Calculated properties

| Crystal | Space group | Case | Method | Remark | Result | expt. |
|---|---|---|---|---|---|---|
| PtPdNi2Si2 | P4mm | -0.8% uniaxial deformation along [001] | r2SCAN | - | density of states within about 0.2 eV of the Fermi energy 0.142 states/eV per atom; ħω_p (directional average) 3.678 eV; ab-plane unscreened plasma frequency 3.838 eV; bare c-axis plasma frequency ωp,c 3.334 eV; direction-averaged ρλ 27.35 10⁻¹⁶ Ω m²; (ρλ)_ab 25.05 10⁻¹⁶ Ω m² | - |
| KTaAs2 | I-42d | +0.8% biaxial strain parallel to (001) | r2SCAN+SOC | - | cell volume per atom 33.7 Å3/atom | - |
| Sr4Ir4CdInSi2 | I4mm | - | r2SCAN | - | cell volume per atom 24.4 Å3/atom | - |
| rhombohedral perovskite LaCuO3 | - | -0.5% biaxial strain parallel to (10-10) | TM | - | calculated energy gap 0.00 eV | - |
| Li6YLuP4 | C2/m | same cell size and shape as Li6YLuAs4 | r2SCAN | - | lowest Γ-point phonon frequency excluding acoustic modes (imaginary reported as negative) 77.49 cm-1 | - |
| Th2NAsO | P3m1 | - | r2SCAN | - | lattice constant a 4.058 Å; lattice constant c 6.993 Å; volumetric mass density 9.475 g/cm^3; average distance from each atom to its closest neighbor 2.509 Å | - |
| K2SrCd2S4 | C2/m | - | MACE-MPA-0 (machine-learned potential) | - | formation energy per atom -1.16 eV atom⁻¹ | - |
| HfTeF2 | R3m | - | HSE06 | - | calculated direct gap Eg,dir 2.284 eV | - |
| B4P3Sb | Amm2 | - | PBEsol | - | cell volume per atom 13.0 Å3/atom | - |
| Cd2SeTe | R3m | +1% uniaxial deformation along [0001] | r2SCAN | - | cell volume per atom 32.1 Å3/atom | - |
| Ba2SrNBi | P4/mmm | - | PET-MAD-S 1.6+D3(BJ) (machine-learned potential) | - | elastic stiffness coefficient c44 34.86 GPa; Poisson's ratio from the Hill-averaged bulk and shear moduli 0.212; aggregate compressional wave velocity VP 3.709 km s⁻¹; S-wave velocity of the polycrystalline material 2.241 km s⁻¹; Debye temperature from elastic wave velocities 234.1 K | - |
| strontium zirconium oxide (SrZrO3) | P63/mmc | - | r2SCAN+rVV10 | - | formation energy per atom -3.53 eV atom⁻¹ | SrZrO3 (Pnma): formation enthalpy -1767.3 kJ/mol, or -3.6634 eV/atom (298 K) |
| TaSc2Ru3 | P4/mmm | - | PET-MAD-S 1.6 (machine-learned potential) | - | cell volume per atom 16.2 Å3/atom | - |
| Li5VO5 | C2/m | - | r2SCAN | - | formation energy per atom -2.29 eV atom⁻¹ | - |
| Ga2Sb2Te5Se | Cm | - | r2SCAN+D4+SOC | doubtful | electron effective mass m* 0.40 mₑ | - |
| Ru5Ir | P-62m | - | PET-MAD-S 1.6 (machine-learned potential) | - | lowest Γ-point phonon frequency excluding acoustic modes (imaginary reported as negative) 150.1 cm-1 | - |